DFT results

According to HSE06, Li on Al's site next to Si on Al's site in wurtzite AlN (space group P63mc) (charge 0, spin 1/2, about C1 symmetry, nucleus: Al with 4 N at 1.87 to 1.91 Å, 1.89 Å from the atom with the most spin, the higher in isotropic coupling's size of 2 such) (remark: the isotropic part lacks core polarization) has a principal ²⁷Al hyperfine coupling of smallest magnitude of -24.6 MHz, a principal ²⁷Al hyperfine coupling of second-largest magnitude of -27.2 MHz and a principal ²⁷Al hyperfine coupling of largest magnitude of -28.0 MHz.